crystal  system  functional  remark  E_vac − E_CBM [eV]
GeSSe  2D form  revPBE  -  5.7
Zr₃SSe₅  2D form  DFT-PBE  -  5.1
nickel dibromide (NiBr₂)  2D form  DFT-PBEsol  -  5.1
BiSbTe3  sheet  HSE06@PBE  -  4.3
AlGa5Se6  sheet  DFT-PBE  doubtful  3.8
tungsten(IV) selenide (WSe₂)  2D form  HSE06@PBE  -  3.2
SnSb₂Te₄  2D form, in-plane strain: -1.5%, biaxial  DFT-PBEsol  -  4.1
Si₃H  2D form  DFT (LDA)  -  4.0
Zr2Se3S  sheet, on the lattice of Pt2Se3S  DFT-PBE  -  5.3
SnPtSe₂S₂  2D form  DFT-PBE  -  4.7
ordered PtS₁.₅Se₀.₅  2D form  HSEsol  doubtful  4.2
PtSSe  2D form, in-plane strain: +3%, biaxial  DFT-PBEsol  -  4.6
SnPtS₄  2D form, in-plane strain: +1.2%, biaxial  DFT-PBE  -  4.8
MgGeSe₂  2D form  DFT-PBEsol  doubtful  5.6
GeSb2Te4  sheet, +2% biaxial strain in its plane  DFT-PBE  doubtful  4.6
NbSeSCl₂  2D form, lattice fixed to that of NbSeSBr₂  DFT-PBEsol  -  3.9
AsSbSTe₂  2D form, in-plane strain: -1%, biaxial  DFT-PBE  -  4.0
CaSn₃O₄  2D form, in-plane strain: +3%, biaxial  DFT-r2SCAN  doubtful  2.9
SnSeTe  2D form  DFT-r2SCAN  doubtful  5.2
gallium monosulfide (GaS)  2D form, lattice fixed to that of GaSe  HSE06@PBE  -  4.2
GeYSbTe₄  2D form  DFT (LDA)  doubtful  5.5
CdSeMoO₆  2D form, in-plane strain: -3%, biaxial  rSCAN  -  5.2
MnP2GeS6  sheet  DFT-PBEsol  -  4.6
BiI3  sheet  HSE06@PBE  -  3.6